First-principles data

We ran DFT-LDA on RuSe4 (#12) and found that its formation energy is -0.16 eV/atom.